DFT results

Q: What does PBEsol give for a (100)-oriented ZrMg surface in P4/nmm, No. 129 (film 9.2 angstroms in thickness)?
A: The surface energy is 1.47 J/m².

Q: What does LDA give for a silver-for-tantalum substitution (Ag_Ta) in M'-TaYO4 in P2/c, No. 13 (1 in every 4 substituted) (remark: doubtful: it includes the strain energy of another functional's geometry)?
A: The substitution energy is 13.42 eV.

Q: What does PBEsol give for the (010) surface of Zr2NiS4 in Cm (5.5 Å film)?
A: The calculated band gap is 0.17 eV.

Q: What does HSE06 give for ordered K0.5Na0.5TaO3 in P4/mmm, No. 123?
A: The density is 6.928 g/cm³, the mean distance to the nearest neighbour is 2.145 Å, the lattice constant a is 5.607 Å, the lattice constant c is 3.964 Å and the mean distance from Ta to its 6 nearest neighbours is 1.982 Å.

Task: estimate the vdW-DF2 result for a (100)-oriented IrCaP surface in I41md, No. 109 (film 8.3 angstroms in thickness) (remark: doubtful: it includes the strain energy of another functional's geometry).
Answer: surface energy 0.99 J/m²

Task: estimate the MACE-MPA-0 (machine-learned potential) result for Ni3Co5Fe2 in P3m1, No. 156.
Answer: energy of formation 0.03 eV per atom

Q: What does r2SCAN+rVV10 give for the (100) surface of SrPdAl3 in I4mm (13.0 Å film)?
A: The surface energy is 1.24 J/m².

Task: estimate the PBEsol result for neutral antisite bismuth on the bromine sublattice (Bi_Br) in a sheet of BiSeBr (36 atoms per supercell).
Answer: net spin moment of the cell 2 μB

Q: What does r2SCAN+rVV10+SOC give for Zr4C2SbS in P-6m2, No. 187?
A: The density of states within about 0.4 eV of the Fermi level is 0.364 states/eV per atom.

Q: What does PBEsol give for Pb3S2Se in P21/m?
A: The volume is 26.5 Å³ per atom.

Q: What does PBEsol give for the (10-11) surface of Ti2Ta in P6/mmm (11.3 Å film) (remark: doubtful: a label or description may not fit the structure that was computed)?
A: The work function is 4.58 eV.

Q: What does HSE06 give for a potassium-for-strontium substitution (K_Sr) in brownmillerite In2Sr2O5 in Ima2, No. 46 (12.5% K substitution) (remark: doubtful: a missing or small moment may come from starting with too little spin, or none)?
A: The calculated widest gap near the Fermi level is 2.364 eV, the net spin moment of the cell is 0.000 μB and the largest spin moment on one atom is 0.000 μB.